Calculations on Cr on La's site in hexagonal La2O3 (P-3m1) (net spin 0 μB at charge +3 and 1 μB at charge +2) with HSE (remark: such barriers missed their lab check, and real ones can be far lower) yield a Marcus activation energy for electron capture by the defect in charge state +3 of 2.08 eV. Calculations on gold replacing zirconium (Au_Zr) in monoclinic ZrO2 (P2_1/c, no. 14) (spin-polarized, total moment 0 μB at charge state -1 and 1 μB at charge state -2) with r²SCAN (remark: such barriers missed their lab check, and real ones can be far lower) yield a Marcus activation energy for electron capture by the defect in charge state -1 of 0.03 eV. Calculations on the boron–platinum complex (B_Si–Pt_Si) in Si (spin-polarized, total moment 1 μB at charge state 0 and 0 μB at charge state -1) with HSE (remark: such barriers missed their lab check, and real ones can be far lower) yield a Marcus activation energy for electron capture by the defect in charge state 0 of 0.31 eV and a Marcus-theory energy barrier to hole capture, initial charge -1 of 1.02 eV. Calculations on the lithium–zinc complex (Li_Ga–Zn_Ga) in GaN (total magnetization (μB): 1 for q = 0, 2 for q = -1, metastable minimum for q = -1) with r²SCAN (remark: the spin is unsure; from an extrapolated curve; such barriers missed their lab check, and real ones can be far lower) yield a Marcus activation energy for electron capture by the defect in charge state 0 of 0.16 eV and a Marcus-theory energy barrier to hole capture, initial charge -1 of 0.44 eV. With HISS, we obtain for interstitial W in zinc-blende GaAs (F-43m) (net spin 1 μB at charge +1 and 0 μB at charge 0) (remark: other motions may carry the capture; such barriers missed their lab check, and real ones can be far lower) a Marcus activation energy for electron capture by the defect in charge state +1 of 0.17 eV. Calculations on C on O's site next to P on Si's site in alpha-quartz SiO2 (P3221) (net spin 2 μB at charge +1 and 1 μB at charge 0) with HSE (remark: such barriers missed their lab check, and real ones can be far lower) yield a Marcus activation energy for electron capture by the defect in charge state +1 of 1.92 eV, a classical barrier for hole capture at charge state 0 (configuration-coordinate diagram) of 0.77 eV and a Marcus-theory energy barrier to hole capture, initial charge 0 of 0.65 eV. With r²SCAN, we obtain for the titanium–nitrogen complex (Ti_Hf–N_i) in monoclinic HfO2 (P2_1/c, no. 14) (total magnetization (μB): 0 for q = +1, 1 for q = 0, metastable minimum for q = 0) (remark: one charge is never the lowest (negative U); such barriers missed their lab check, and real ones can be far lower) a Marcus activation energy for electron capture by the defect in charge state +1 of 0.12 eV. Calculations on the magnesium–magnesium complex (Mg_Si–Mg_Si) in 4H-SiC (P6_3mc, no. 186) (one Si(h) and one Si(k) site, total magnetic moment 3 μB in charge state -1 and 2 μB in charge state -2, metastable configuration for charge -2) with HISS (remark: the spin is unsure; the pair isn't bound at some charges; such barriers missed their lab check, and real ones can be far lower) yield a Marcus activation energy for electron capture by the defect in charge state -1 of 1.69 eV and a Marcus-theory energy barrier to hole capture, initial charge -2 of 0.39 eV. With HISS, we obtain for the nitrogen interstitial (N_i) in ordered Hf0.5Zr0.5O2 (Pc, no. 7) (total magnetization (μB): 1 for q = +4, 0 for q = +3, metastable minimum for q = +4) (remark: one charge is never the lowest (negative U); the host also self-traps holes; from an extrapolated curve; such barriers missed their lab check, and real ones can be far lower) a Marcus-theory energy barrier to hole capture, initial charge +3 of 0.09 eV. Calculations on nitrogen replacing oxygen (N_O) in MgO (spin-polarized, total moment 1 μB at charge state +4 and 0 μB at charge state +3) with r²SCAN (remark: it has rearranged away from the named sites; the spin is unsure; an unsure charge correction; one charge would lose its carrier to a band; from an extrapolated curve; such barriers missed their lab check, and real ones can be far lower) yield a Marcus-theory energy barrier to hole capture, initial charge +3 of 0.73 eV. Calculations on the titanium–hydrogen complex (Ti_Si–H_i) in beta-Si3N4 (P6_3/m, no. 176) (total magnetization (μB): 0 for q = +1, 1 for q = 0, metastable minimum for q = 0) with HSE (remark: such barriers missed their lab check, and real ones can be far lower) yield a Marcus activation energy for electron capture by the defect in charge state +1 of 1.50 eV, a classical barrier for hole capture at charge state 0 (configuration-coordinate diagram) of 1.32 eV and a Marcus-theory energy barrier to hole capture, initial charge 0 of 1.22 eV. Calculations on gold on a lattice site (Au_C) in C (Fd-3m, no. 227) (spin-polarized, total moment 2 μB at charge state +1 and 3 μB at charge state 0) with r²SCAN (remark: the spin is unsure; the carrier changes its orbital on the way; such barriers missed their lab check, and real ones can be far lower) yield a Marcus-theory energy barrier to hole capture, initial charge 0 of 2.21 eV.